DFT results

compound  symmetry  functional  unscreened Drude plasma energy [eV]  energy of the lowest-lying plasmon [eV]  solar absorptance at zero transmittance [%]  luminous transmittance of a 10 nm thick film [%]  spectral width of the hyperbolic regime [eV]  mean imaginary part of the interband dielectric function from 800 to 2500 nm
GeMnPt  P6̄m2, #187  DFT-r2SCAN  5.55  14.36  42  23  0.00  26